{"formula": "tungsten nitride WN2", "sg": "P-6m2", "case": "(10-10)-plane biaxial strain: -2.4%", "xc": "PBEsol", "remark": "without LO-TO splitting", "top zone-centre optical mode [1/cm]": 1209}